crystal, theory, remark, result
oxygen vacancy in low-density amorphous InGaZnO₄ (4.75 g/cm³), HISS, a learned potential made the glass; not checked against measurements, "standard deviation over samples of the long-range migration barrier from the deepest site, charge +2 0.20 eV"
oxygen vacancy in amorphous indium–gallium–zinc oxide (In:Ga:Zn atomic ratio 1:3:6), DD-PBE0, a learned potential made the glass; not checked against measurements, "standard deviation over samples of the long-range migration barrier from the deepest site, charge +2 0.34 eV"
interstitial H in amorphous In-Ga-Zn oxide (In:Ga:Zn = 2:2:1), DD-PBE0, "a learned potential made the glass; the activation energy is too high, to judge by measurements", "standard deviation over samples of the long-range migration barrier from the deepest site, charge +1 0.12 eV"
H_i in a-In-Ga-Zn-O (In:Ga:Zn = 3:2:1), HSE06 (relaxed in HSE06), "a learned potential made the glass; the activation energy is too high, to judge by measurements", "standard deviation over samples of the long-range migration barrier from the deepest site, charge +1 0.17 eV"